compound & symmetry & case & method & net spin moment of the cell [μB] & largest spin moment on one atom [μB] \\
\hline
MgZn3O4 & R3m & neutral Zn vacancy (site 3 of 3), 32-atom cell & optB88-vdW & 1.987 & 0.428 \\